According to hybrid DFT (HSE06), a Nb-for-Zr substitution in Sc3 Zr1 (P-6m2) (1 in 9) has an average DOS within approximately ±0.4 eV of the Fermi level of 1.248 states/eV per atom.
At the rVV10 level, a Cl-for-S substitution (next to 2 In and 1 Sc) in In1 S3 Sc1 (Cc) (1 in 18) shows an energy of substitution of 0.15 eV.